Simulation summary

Calculations on monoclinic AuGaTe4 in C2/m with r2SCAN+rVV10 yield a mean Bader charge on gold atoms of -0.29 e, a mean Bader charge on gallium atoms of 0.64 e and a mean Bader charge on tellurium atoms of -0.09 e. With r2SCAN, we obtain for triclinic Rb2WAs2O9 in P-1 a mean Bader charge on rubidium atoms of 0.91 e, a mean Bader charge on tungsten atoms of 3.08 e, a mean Bader charge on arsenic atoms of 2.81 e and a mean Bader charge on oxygen atoms of -1.17 e. With r2SCAN, we obtain for monoclinic Sc2Ti4In3C3 in C2/c a mean Bader charge on scandium atoms of 1.60 e, a mean Bader charge on titanium atoms of 1.49 e, a mean Bader charge on indium atoms of -0.91 e and a mean Bader charge on carbon atoms of -2.14 e. With r2SCAN, we obtain for orthorhombic La3Pd2Au3 in Cmcm a mean Bader charge on lanthanum atoms of 1.56 e, a mean Bader charge on palladium atoms of -0.79 e and a mean Bader charge on gold atoms of -1.03 e.